First-principles data

1. wurtzite cadmium selenide (10-10) in P6_3mc, #186, 14.9 Å thick layer: DFT (LDA) (remark: doubtful: it includes the strain energy of another functional's geometry) specific surface energy 0.38 J/m²
2. HfZrN2 in P-1, Cl substituting for N (next to 4 Hf and 2 Zr), 1 in 16: DFT-r2SCAN (remark: doubtful: it includes the strain energy of another functional's geometry) substitution energy E_sub 4.55 eV
3. zincblende copper(I) chloride (1 1 0), 5.6 Å thick layer: DFT-HSE06 calculated band gap 3.02 eV; vs observed: bulk CuCl (F-43m): band gap 3.35 eV (298 K, direct)
4. rhombohedral PbSiAs2 in R3m, #160, indium substituting for silicon, (0001) biaxial strain ε∥ = -1.5% (ordered-cell indexing), 1 of 7 sublattice sites: PBE+D3(BJ) (remark: doubtful) total spin magnetic moment of the cell 0.277 μB, highest spin moment of any atom 0.017 μB
5. Ti6GaAlC2 in P4/mmm, Mg substituting for Ti (site 3 of 3), 8.33% Mg: DFT-PBEsol a 4.138 angstrom, c lattice constant 8.297 angstrom, average distance from the dopant site to its 2 nearest neighbors 2.069 angstrom, ΔV/V (per-atom volumes) 0.704 %
6. trigonal Li2SnN2 (11-20) in P-3m1, #164, 9.8 Å thick layer: revPBE+D3(BJ) E_vac − E_CBM 3.40 eV
7. MnGaGe in P4/nmm, (100) surface, 5.9 Å film: DFT-PBE electron work function 4.53 eV
8. Na2PtC2 in P-3m1, neutral Na vacancy, 30-atom cell, from the pure elements: DFT-PBE E_form 1.95 eV